IrRuTe4 [P2/m] by r2SCAN => 5p orbital population per Te atom (occupied states) 4.0, band center ε_5p − EF of occupied Te states -4.67 eV
Ca2Ga3Ir4Sn [P-4m2] by r2SCAN => 400–700 nm absorption cross section per volume of a sphere in water in the small-particle limit 18 μm²/μm³, 700–1350 nm absorption cross section per volume of a sphere in water in the small-particle limit 5.3 μm²/μm³
Li3Np2PuSe6 [C2/m] by r2SCAN => effective mass of holes in the a direction 0.52 m0, hole effective mass along the b axis 1.8 m0, effective mass of holes along c* 2.9 m0
PdTeSe [P3m1] by r2SCAN+rVV10 => average volume per atom 22.0 Å³/atom
Ba2LaMoO6 [C2/m] by r2SCAN+U => hole effective mass along a direction 9° from [10−1] 4.3 m0, hole effective mass along the b axis 4.5 m0, hole effective mass along a direction 26° from [101] 16 m0
Ba2O6PuU [I4/m] by r2SCAN+U => mass density 8.27 g/cc
Al4FeSr [Pmma] by r2SCAN => electronic DOS at the Fermi energy 0.31 per eV per atom
BRbS4Th [P21/m] by r2SCAN => avg. Bader charge (Rb) 0.85 e, avg. Bader charge (Th) 2.39 e, avg. Bader charge (B) 1.56 e, avg. Bader charge (S) -1.20 e
AgLa2P4Pd3 [P-4m2] by r2SCAN => nearest-neighbour bond length d(Pd–P) 2.42 Å, nearest-neighbour bond length d(Ag–P) 2.58 Å, nearest-neighbour bond length d(La–P) 3.20 Å
Cl3Cs2K5O2 [I4/mmm] by r2SCAN+rVV10 => VB1–VB2 splitting 0.00 eV
Al8Fe3Mg9O48Si12 [P1] by r2SCAN+U => formation energy relative to the convex hull 16 meV per atom, mass density 3.76 g/cc
NpPu2Rb2S6 [C2/m] by r2SCAN+rVV10 => 4p orbital population per Rb atom (occupied states) 6.0, Rb 4p-band center vs. VBM (occupied states) -11.26 eV, 6d orbital population per Np atom (occupied states) 2.2, 5f orbital population per Np atom (occupied states) 3.9, Np 5f-band center vs. VBM (occupied states) -1.23 eV, 6d orbital population per Pu atom (occupied states) 2.0
Ga4Pt6Y [P-6m2] by r2SCAN => 4d orbital population per Y atom (occupied states) 1.9, band center ε_4d − EF of occupied Y states -3.04 eV, 5d orbital population per Pt atom (occupied states) 9.0, band center ε_5d − EF of occupied Pt states -3.61 eV, 4s orbital population per Ga atom (occupied states) 1.2, band center ε_4s − EF of occupied Ga states -7.48 eV
Br8CdTl2U [P2/m] by r2SCAN+U => depth of the opposite-spin VBM below the overall VBM 0.13 eV, opposite-spin CBM relative to the overall CBM 1.01 eV
Au2Br3Se [P-1] by r2SCAN+rVV10 => nearest-neighbour bond length d(Au–Se) 2.40 Å, nearest-neighbour bond length d(Au–Br) 2.43 Å
RaS2Sr [R-3m] by r2SCAN+rVV10 => ΔHf -2.36 eV per atom
Mn2Au6Ga [P42/mnm] by r2SCAN => 4p orbital population per Ga atom (occupied states) 2.7, band center ε_4p − EF of occupied Ga states -4.39 eV
Ag3Ga3Zn [P63/m] by r2SCAN => CIELAB lightness L* 92, CIELAB a* (+ red, − green) 0.00, color parameter b* 0.00, chroma C* 0.00
La3PS2 [P-3m1] by r2SCAN+rVV10 => Drude plasma energy ħΩ_p 4.39 eV, square root of the mean-square Fermi velocity 6.81 ×10⁵ m/s, electrical resistivity times electron MFP 18.2 ×10⁻¹⁶ Ω m², lowest Drude plasma frequency 4.35 eV, Drude plasma energy (maximum over directions) 4.47 eV, resistivity scaling figure of merit ρλ for the best axis 18.2 ×10⁻¹⁶ Ω m²
Ni2SY6 [P21/c] by r2SCAN => Drude plasma energy ħΩ_p 1.54 eV, square root of the mean-square Fermi velocity 1.61 ×10⁵ m/s, electrical resistivity times electron MFP 36.4 ×10⁻¹⁶ Ω m², lowest Drude plasma frequency 1.48 eV, Drude plasma energy (maximum over directions) 1.64 eV, resistivity scaling figure of merit ρλ for the best axis 33.2 ×10⁻¹⁶ Ω m²
Ba2IrN2Pt [Pmmm] by r2SCAN => ⟨V_Bader⟩(Ba) 24.1 Å^3, ⟨V_Bader⟩(Pt) 25.9 Å^3, ⟨V_Bader⟩(Ir) 26.2 Å^3, ⟨V_Bader⟩(N) 12.4 Å^3
YScAu [P-62m] by r2SCAN => nearest-neighbour bond length d(Sc–Au) 2.72 Å, nearest-neighbour bond length d(Y–Au) 2.94 Å
AlLiSSe [Cc] by r2SCAN => ΔHf -1.36 eV per atom
CSi2W2Y [P4/mmm] by r2SCAN => interband ε2 averaged over 800–2500 nm 28
AgCa3Cu [P21/m] by r2SCAN => avg. Bader charge (Ca) 1.25 e, avg. Bader charge (Cu) -1.38 e, avg. Bader charge (Ag) -2.35 e
Li5PaS5 [C2/m] by r2SCAN => electron effective mass along the b axis 3.7 m0, effective mass of electrons at an angle of 4° to [10−1] 16 m0, effective mass of electrons at an angle of 25° to [101] 26 m0
Ce6S12Sb [R-3] by r2SCAN+rVV10 => average volume per atom 25.6 Å³/atom
GeInIr [P4/nmm] by r2SCAN => nearest-neighbour bond length d(Ir–Ge) 2.50 Å, nearest-neighbour bond length d(Ir–In) 2.82 Å
Ca5PdAu4 [P4/mmm] by r2SCAN => D(EF) with spin-orbit interaction 0.49 per eV per atom
C2Hf8O [C2/m] by r2SCAN => unscreened Drude ħω_p 2.23 eV, smallest principal Drude plasma energy ħω_p 1.86 eV, lowest plasmon energy 18.84 eV, total solar absorptance of an opaque surface 49 %, T_lum (film thickness 10 nm) 30 %, hyperbolic window width 0.00 eV
SSc4Se5 [C2/m] by r2SCAN => avg. Bader charge (Sc) 1.81 e, avg. Bader charge (Se) -1.16 e, avg. Bader charge (S) -1.42 e
Cd2F7Rb3 [I4/mmm] by r2SCAN => nearest-neighbour bond length d(Cd–F) 2.20 Å, nearest-neighbour bond length d(Rb–F) 2.73 Å